DFT results

r2SCAN+U run on Sr₃Cr₂O₈ (space group C2) finished: density = 4.57 g/cm^3, energy relative to competing phases = -23 meV/atom
HSEsol run on Cs₂Pt₃Se₄ (space group R-3m) finished: calculated E_gap = 2.36 eV
GGA-PBE run on Sc2Ni2SnTe (space group P-4m2) finished: density = 6.53 g/cm^3, energy relative to competing phases = -39 meV/atom, cohesive energy (E_coh) = 4.69 eV per atom
r2SCAN+U+rVV10 run on Rb₃CoO₃I (space group P6₃/m) (remark: the magnetic order is undecided) finished: magnetic moment = 0.12 Bohr magnetons per atom